r2SCAN+rVV10 run on monoclinic P21/c ZrO2 co-doped with Ca (6.25%) and Ta (12.5%) on the cation sublattice, unstressed, disorder represented by a single Zr26Ta4Ca2O64 quasirandom cell finished: average clamped static dielectric constant = 20.3, smallest principal static relative permittivity, strain-clamped = 16.4, intermediate principal value of the clamped static dielectric tensor = 21.4, greatest principal value of the static relative permittivity tensor at zero strain change = 23.2
r2SCAN + Landauer transport run on N at the Σ5 symmetric tilt GB in bcc W with boundary plane (310) and tilt axis [001], solute in interstitial positions, 1.26 per nm² of boundary area (remark: this method missed its lab check on pure metals' clean boundaries; may not be converged) finished: added area-specific resistance vs. the undoped boundary = 0.1 fΩ m², specific resistance = 1.23 fΩ m², electron reflection coefficient R (mean) = 51.8 %, Landauer conductance divided by cross-sectional area = 0.4197 ×10¹⁵ S/m²
ωB97M-V//ωB97X-D3(BJ) run on the gas-phase dissociative electron attachment e⁻ + NbF4(OiPr) → NbF3(OiPr) + F⁻ (remark: not checked against measurements) finished: thermodynamic threshold (T = 0 K) = 2.02 eV
r2SCAN-D4//ωB97X-D3(BJ) run on Ta(NH2)Br4 + NH3 → Ta(NH2)2Br3 + HBr (gas-phase protonolysis) (remark: the same calculation in ωB97M-V missed its lab check on activation energies) finished: relative enthalpy ΔH of the singlet TS in step 1 of 2 at 298 K (separated reactants as zero) = 18.0 kJ/mol
r2SCAN meta-GGA run on non-crystalline In-Zn oxide of metal composition In:Zn = 1:2, Zn atom (bonded to 3 O; to 4 O without the defect; 1.63 Å from the defect) at an O vacancy with one H 2.9 Å away (charge -1; as H on metal; the missing O was bonded to 1 In and 3 Zn; the metals nearest to the vacant site are Zn at 1.5 Å, Zn at 1.6 Å, Zn at 1.9 Å, In at 2.7 Å and In at 2.9 Å) (remark: not checked against measurements; a learned potential made the glass; metals trap two of the electrons, and in HSE06 such forms are almost never as stable as charge +1; without the cell's charged background, about 0.2 eV higher per unit of positive charge; with the core hole its sign may differ) finished: initial-state ΔBE(Zn 1s) vs. the Zn mean in the defect-free film = 0.79 eV, Zn 1s binding energy shift in the initial-state approximation, relative to the same atom without the defect = 0.97 eV
r2SCAN on HSE06 geometries run on cubic carbon (space group Fd-3m, #227), substitutional Ni dopant (Ni(C)), charge -1, spin 3/2, about Td symmetry, nucleus: Ni with 4 C at 1.77 Å, part of the defect and with the most spin (remark: transition-metal guests' couplings missed their lab check; the orbital term is left out, and may be large) finished: dipolar hyperfine parameter T for ⁶¹Ni (A_∥ = A_iso + 2T) = 0.00 MHz
r2SCAN molecular dynamics run on Br-terminated Si(100)-(2×1) (one Br per dimer atom), one impact of a neutral 25 eV Xe atom, normal incidence, aim point 0.1 Å from the highest-lying Si, line–atom distances 0.77 Å (Br, 2.1 Å above top) and 0.10 Å (Si, at top), 0 K slab, depth = distance below the highest host atom, negative when above (remark: one trajectory, not a mean) finished: shortest projectile–atom distance in the 1.3 fs snapshot = 4.25 Å, shortest projectile–atom distance in the 11.6 fs snapshot = 3.64 Å, shortest projectile–atom distance in the 22.3 fs snapshot = 3.01 Å, shortest projectile–atom distance in the 33.3 fs snapshot = 2.42 Å, shortest projectile–atom distance in the 45.8 fs snapshot = 2.04 Å, shortest projectile–atom distance in the 48.8 fs snapshot = 2.03 Å
one-shot HSE06 on r2SCAN+rVV10 orbitals and geometries run on a free-standing (111) film of 6 cation layers cut from monoclinic (P21/c) HfO2, bare, doped with 2 La for Hf and 1 O vacancy per 49 Å² cell, dopants in the second cation layer (remark: not checked against measurements; the k-mesh can miss a band edge) finished: IP (surface near the dopants) = 7.04 eV, ionization energy at the surface far from the dopants = 7.93 eV, E_vac − E_CBM at the surface near the dopants = 2.10 eV, χ (surface far from the dopants) = 2.99 eV, calculated band gap (counting any surface states) = 4.94 eV
RPBE//rev-vdW-DF2 run on W(CH3)6(ads) → W(CH3)5(ads) + CH3(ads) on Si-terminated WSi2(112) (tetragonal phase) precovered with 7.2×10¹⁴ H atoms/cm², in-plane cell area 1.24 nm² finished: change in apparent activation energy relative to the clean surface, both measured from the gas phase = 0.76 eV
binary-encounter-Bethe (BEB) theory on G0W0 levels//ωB97X-D3(BJ) run on gaseous TiCl3(OCH2CF3), name: trichloro(2,2,2-trifluoroethoxo)titanium (remark: not checked against measurements) finished: total electron ionization (EI) cross-section maximum = 21.7 Å², electron energy E_max at peak ionization cross section = 85 eV
HSE06 hybrid DFT run on α-quartz silica (space group P3221, #154), Li interstitial defect neighboring a Mg atom occupying a Si lattice site (Li(i)–Mg(Si)), energetically preferred configuration in each charge state (remark: the spin is unsure; not checked against measurements) finished: relaxation volume ΔV_rel of the +1 charge state, Fermi energy at the valence band edge = 20.9 Å3, relaxation volume for q = +1, E_F at the CBM = 37.7 Å3
LAK ΔSCF on r2SCAN geometries run on non-crystalline In–Ga–Zn oxide with [In]:[Ga]:[Zn] = 1:1:4, O atom (neighbours Zn at 1.97 Å (which has 3 O), Zn at 1.99 Å (4 O), In at 2.12 Å (6 O), Zn at 2.15 Å (4 O); H at 2.24 Å; 2.04 Å from the defect) at an O vacancy with one H 4.2 Å away (charge -1; as H on metal; the missing O was bonded to 4 Zn; the metals nearest to the vacant site are Zn at 1.5 Å, Zn at 1.7 Å, In at 2.1 Å, Zn at 2.7 Å and Zn at 3.3 Å) (remark: not checked against measurements; a learned potential made the glass; it may ionize in a larger cell; metals trap two of the electrons, and in HSE06 such forms are almost never as stable as charge +1; without the cell's charged background, about 0.2 eV higher per unit of positive charge) finished: O 1s core-level shift (CLS) from the mean O binding energy in the pristine film = -0.90 eV
HSE06 on r2SCAN geometries run on non-crystalline In-Zn oxide of metal composition In:Zn = 2:1, In atom (bonded to 6 O at 2.06 to 2.40 Å), undefected host, quenched structure no. 5 (remark: such values missed their lab check, which had only other elements; a learned potential made the glass; the sign means little, as η is near 1) finished: C_Q (e²qQ/h) of ¹¹⁵In = -241 MHz
r2SCAN+rVV10 on rev-vdW-DF2 geometries run on bare θ-TaN(0001), Ta termination, ordered monolayer of the phosphonic acid C8H19O3P (R-PO(OH)2 → RPO3H* + ½ H2, R = octyl), areal density 3.84 nm⁻², 2-molecule supercell (remark: not checked against measurements) finished: work function of the bare surface = 5.24 eV
r2SCAN+rVV10 run on polar o-Hf0.5Zr0.5O2 with 12.5% of the cations replaced by Ce, (001) film under -2% biaxial strain, one quasirandom Hf14Zr14Ce4O64 supercell, lowest of the unconstrained polarization-reversal paths found, 32 f.u. reversed finished: V/N_cation at the transition state = 33.53 Å3, calculated band gap (at the transition state) = 2.50 eV
r2SCAN ΔSCF run on monoclinic HfO2 (space group P21/c), C on O's site next to Mg on Hf's site, charge -2, on the O site with 3 Hf at 2.04 to 2.14 Å, atom: Hf with 6 O at 2.13 to 2.19 Å and 1 C at 2.15 Å, 2.1 Å from the defect (remark: such values missed their lab check, which had only other elements; the frozen core may make Hf's shifts 10 to 20% too large) finished: Hf 4f core-level shift (CLS) referenced to the ideal bulk crystal = -1.22 eV, initial-state contribution to the Hf 4f core-level shift relative to the perfect crystal = -0.88 eV, core-hole screening component of the hafnium 4f XPS chemical shift vs. the defect-free crystal = -0.34 eV
B2GP-PLYP-D3(BJ)//ωB97X-D3(BJ) run on gas-phase dissociative ionization e⁻ + MgCp2(OH2) → MgCp2⁺ + H2O + 2 e⁻ (remark: not checked against measurements) finished: thermodynamic threshold (T = 0 K) = 8.23 eV
r2SCAN meta-GGA run on non-crystalline In-Ga oxide of metal composition In:Ga = 1:5, O atom (bonded to 1 In and 2 Ga at 1.83 to 2.07 Å), undefected host, quenched structure no. 3 (remark: such values missed their lab check; a learned potential made the glass) finished: electric quadrupole coupling constant C_Q of the O-17 nucleus = 5.99 MHz, EFG tensor asymmetry = 0.34
TASK on r2SCAN+rVV10 geometries run on a shorted capacitor of polar (Pca21) HfO2 (001) between Ti-ended TiN(111) electrodes, 8 cation planes thick, rock-salt TiN strained to fit the film, abrupt single-domain model, polarization counted from cubic fluorite, with 1/2 O removed and 1/2 F added for each outermost cation at its top interface, polarized away from the top interface (remark: the same calculation in HSE06 missed its lab check) finished: electron Schottky barrier height with polarization pointing away from the interface = 1.71 eV, electron barrier height for polarization directed toward the interface = 1.66 eV, hole Schottky barrier height with polarization pointing away from the interface = 4.13 eV, hole barrier height for polarization directed toward the interface = 4.18 eV
DD-PBE0 on r2SCAN geometries run on an extra La atom in amorphous Na2Si2O5, charge +3, Fermi level at mid-gap, mean over cells' lowest sites (remark: not checked against measurements; a learned potential made the glass) finished: solution energy relative to a free lanthanum atom = -10.04 eV
DD-PBE0 on HSE06 geometries run on magnesium oxide, vacant Mg site neighboring a Ga atom occupying a Mg lattice site (Va(Mg)–Ga(Mg)), charge +1, spin 1, about C2v symmetry, nucleus: Mg with 6 O at 2.06 to 2.14 Å, 2.14 Å from the atom with the most spin, mean of 4 alike finished: ²⁵Mg nuclear quadrupole coupling constant = 2.88 MHz, spin density integrated over the atom's Voronoi cell = -0.005 electrons
HSE06 on r2SCAN geometries run on non-crystalline In-Zn oxide of metal composition In:Zn = 1:3, O atom (bonded to 1 In and 3 Zn; 2.94 Å from the defect) at an O vacancy holding two H (charge +2; as one H on metal and a hydroxyl; the missing O was bonded to 4 Zn; nearest metals Zn at 1.9 Å, Zn at 1.9 Å, Zn at 2.1 Å, Zn at 3.2 Å and Zn at 3.4 Å) (remark: such values missed their lab check; a learned potential made the glass) finished: electric quadrupole coupling constant C_Q of the O-17 nucleus = 3.19 MHz
r2SCAN meta-GGA run on non-crystalline In–Ga–Zn oxide with [In]:[Ga]:[Zn] = 1:1:2, O atom (bonded to 1 In and 2 Ga; 3.37 Å from the defect) at an O vacancy holding one H (charge +1; as H on metal; the missing O was bonded to 2 Ga and 1 Zn; nearest metals Ga at 1.8 Å, Zn at 2.2 Å, Ga at 2.9 Å, Zn at 3.1 Å and Zn at 3.2 Å) (remark: not checked against measurements; a learned potential made the glass; includes a lasting rearrangement of the glass; without the cell's charged background, about 0.2 eV higher per unit of positive charge; with the core hole its sign may differ) finished: initial-state ΔBE(O 1s) vs. the O mean in the defect-free film = 0.85 eV, O 1s binding energy shift in the initial-state approximation, relative to the same atom without the defect = 0.07 eV
scalar-relativistic LDA run on isolated neutral Lu–Pb atom pair, ΔE = E_pair − ΣE_atom, lowest electronic state identified (remark: not checked against measurements; lacks spin-orbit coupling, which matters here) finished: interaction potential at an internuclear distance of 2 Å = 3.310 eV, interaction potential at an internuclear distance of 2.2 Å = -0.272 eV, interaction potential at an internuclear distance of 2.4 Å = -1.914 eV, interaction potential at an internuclear distance of 2.6 Å = -2.525 eV
r2SCAN meta-GGA run on cubic silicon carbide (space group F-43m, #216), F_i at the C core of the Lomer edge dislocation, Burgers vector 1/2⟨110⟩, line along ⟨110⟩, glide plane (001), core structure: 5/7 ring, one defect per 12.3 Å of line (remark: the crystal between the cell's cores is strongly sheared) finished: distance between F and its closest neighboring atom at the core, charge +1 = 1.71 Å, Loewdin partial charge of the fluorine atom at the dislocation core, for overall defect charge +1 = -0.41 e, distance from the dislocation core center to the most stable site, q = +1 = 3.2 Å, percentage excess in Voronoi volume, in the pristine core, at its preferred site in charge state +1 = 6.2 %
r2SCAN meta-GGA run on amorphous In-Ga oxide (In:Ga = 2:1), O atom (bonded to 3 In and 1 Ga; 2.29 Å from the defect) at an O vacancy with one H 2.8 Å away (charge -1; as H on metal; the missing O was bonded to 2 In and 2 Ga; the metals nearest to the vacant site are In at 1.8 Å, Ga at 1.9 Å, In at 2.2 Å, Ga at 2.5 Å and Ga at 3.6 Å) (remark: not checked against measurements; a learned potential made the glass; metals trap two of the electrons, and in HSE06 such forms are almost never as stable as charge +1; includes a lasting rearrangement of the glass; without the cell's charged background, about 0.2 eV higher per unit of positive charge; with the core hole its sign may differ) finished: initial-state ΔBE(O 1s) vs. the O mean in the defect-free film = 0.38 eV, O 1s binding energy shift in the initial-state approximation, relative to the same atom without the defect = 0.21 eV
HSE06 on r2SCAN geometries run on non-crystalline In–Ga–Zn oxide with [In]:[Ga]:[Zn] = 5:1:3, In atom (neighbours O at 2.18, 2.19, 2.19, 2.21 and 2.23 Å; H at 1.96 Å; nearest metal In at 3.05 Å; 1.96 Å from the defect) at interstitial H (charge -1; as H on metal; nearest metals In at 2.0 Å, In at 2.0 Å, Zn at 2.6 Å, Zn at 3.0 Å and Ga at 3.2 Å) (remark: such values missed their lab check, which had only other elements; a learned potential made the glass; usually not the lowest form at this charge) finished: C_Q (e²qQ/h) of ¹¹⁵In = 121 MHz, EFG tensor asymmetry = 0.76
HSE06 hybrid DFT run on sapphire (alumina), Cr atom occupying an Al lattice site (Cr(Al)), charge +1, spin 1, about C1 symmetry, nucleus: O with 1 Cr at 1.84 Å and 3 Al at 1.89 to 2.04 Å, 1.84 Å from the atom with the most spin finished: ¹⁷O HFC principal value A_ii (lowest in magnitude) = -3.61 MHz, intermediate-magnitude principal value of the ¹⁷O hyperfine tensor = 5.33 MHz, oxygen-17 hyperfine interaction tensor eigenvalue farthest from zero = 7.82 MHz, core-polarization contribution to the ¹⁷O isotropic hyperfine coupling constant = -0.58 MHz
r2SCAN meta-GGA run on W substituting for Si at the coincidence interface of C54 TiSi2(001) with Si-terminated 3C-SiC(111), Si site at 2.9 Å from the interface plane, coverage one atom per 0.59 nm², 3:7 matching of surface cells, rotation 10.7°, SiC strain 1.6% and 1%, lattice setting a ≤ b ≤ c (remark: not checked against measurements; an idealized interface, with no sites tried inside the SiC) finished: ΔE_seg from a substitutional site in bulk TiSi2 (negative = attractive) = -1.36 eV
RPBE on r2SCAN geometries run on Hf (space group P63/mmc), dissolved Ni (remark: the same calculation in r2SCAN missed its lab check on differences between solutes) finished: activation energy for vacancy-mediated diffusion at equilibrium, referenced to the most stable site = 2.78 eV
DD-r2SCAN run on rhombohedral perovskite LaAlO₃, substitutional bismuth impurity at the aluminum site, total magnetization (μB): 1 for q = +1, 0 for q = 0 (remark: one charge is never the lowest (negative U); such values missed their lab check) finished: emission FWHM at 0 K for electron capture in charge state +1 = 0.45 eV, free-to-bound emission linewidth at 0 K (hole capture in charge state 0) = 0.50 eV
r2SCAN meta-GGA run on Cu atom occupying an W site in amorphous W50Si20N30, averaged over sites (remark: not checked against measurements; a learned potential made the glass; some hops differ from the host atom's; only 2 sites gave a value; sites were chosen for an easy hop of the host's atom) finished: binding energy with an adjacent tungsten vacancy, positive when binding is favorable = 0.07 eV